Simulation summary

1. OsAl (space group Pm-3m, cubic), Co substituting for Al: optB86b-vdW on r²SCAN geometries Co site moment, m(Co) 0.66 Bohr magnetons
2. AuAl2 (space group Fm-3m, cubic), Co diffusion via vacancies, substituting for Al, as a complex with a vacant Al site: PBEsol on r²SCAN geometries μ(Co) at the transition state 0 Bohr magnetons
3. NbSi2 (space group P6222, hexagonal), Co diffusion via vacancies, substituting for Si, as a complex with a vacant Si site: optB86b-vdW on r²SCAN geometries μ(Co) in the lowest-energy state 0.57 Bohr magnetons